Task: estimate the DFT (PBEsol) result for VCr intermetallic (P4/mmm) (3/3 superlattice).
Answer: computed band gap 0.0 eV